DFT results

[transition-state theory on r²SCAN+rVV10] amorphous SiO2 surface with an OH density of 4.1 nm⁻², reaction C2H3O2* + H* → AcOH at a full inhibitor layer of acetic acid (bound by AcOH + OH* → C2H3O2* + H2O; 3.4 per nm²), simulation cell cross-section 1.45 nm² (remark: this method missed its lab check on layers' densities and losses; one patch of a glass that a learned potential made; the slab has a lower form): Arrhenius activation energy of the forward reaction at 250 °C = 1.44 eV, log10 of the forward pre-exponential factor (in s⁻¹) at 250 °C = 13.1, log10 k_fwd (k_fwd in s⁻¹) at 250 °C = -0.8, log10 of the back-reaction rate constant in s⁻¹ at 250 °C = 6.4, Arrhenius activation energy for product desorption into the gas phase at 250 °C = 0.72 eV, log10 of the prefactor of desorption of the gaseous product in s⁻¹ at 250 °C = 17.1
[transition-state theory on r²SCAN+rVV10] amorphous Al2O3 surface with an OH density of 7.2 nm⁻², reaction C2H3O2* + H* → AcOH at a full inhibitor layer of acetic acid (bound by AcOH + OH* → C2H3O2* + H2O; 5.4 per nm²), simulation cell cross-section 1.11 nm² (remark: this method missed its lab check on layers' densities and losses; an unconfirmed saddle; one patch of a glass that a learned potential made; the slab has a lower form; with estimated vibrations): Arrhenius activation energy of the forward reaction at 250 °C = 1.80 eV, log10 of the forward pre-exponential factor (in s⁻¹) at 250 °C = 13.5, log10 k_fwd (k_fwd in s⁻¹) at 250 °C = -3.9, log10 of the back-reaction rate constant in s⁻¹ at 250 °C = 8.9
[transition-state theory on ωB97M-V//r²SCAN+rVV10] amorphous HfO2 surface with an OH density of 6.7 nm⁻², reaction C2H5* → C2H4 + H* at a full inhibitor layer of iodoethane (bound by EtI → C2H5* + I*; 1.7 per nm²), simulation cell cross-section 1.19 nm² (remark: r2SCAN+rVV10 missed its lab check on layers' densities and losses; one patch of a glass that a learned potential made): Arrhenius activation energy of the forward reaction at 250 °C = 2.20 eV, log10 k_fwd (k_fwd in s⁻¹) at 250 °C = -8.2, log10 of the back-reaction rate constant in s⁻¹ at 250 °C = -0.4, Arrhenius activation energy for product desorption into the gas phase at 250 °C = 0.40 eV, log10(k_des/s⁻¹) of the gaseous product at 250 °C = 11.2